{"formula": "a single Mo adatom on Ta(110) with Pt in a quarter of its top layer", "xc": "r2SCAN+rVV10", "remark": "the added element's arrangement is assumed", "adatom–Ta bond length (shortest) at the lowest-barrier diffusion transition state [Å]": 2.40, "adatom z coordinate at the saddle point of the easiest hop, with the clean surface's topmost atom at z = 0 [Å]": 1.86, "Bader partial charge at the lowest-barrier hop's transition state [e]": -0.29, "abs(ms) of the adatom from Hirshfeld partitioning, saddle point of the lowest-barrier hop [μ_B]": 1.34}
{"formula": "single carbon adatom on the clean tantalum-terminated (0001) surface of θ-TaN", "xc": "rev-vdW-DF2", "d(ad–Ta), shortest, most stable site [Å]": 2.07, "Δz from the clean surface's topmost atom, at the most stable binding site [Å]": 1.25, "Bader charge q in the most favorable site [e]": -1.36, "unsigned Hirshfeld spin moment of the adatom in its ground-state adsorption site [μ_B]": 0.00}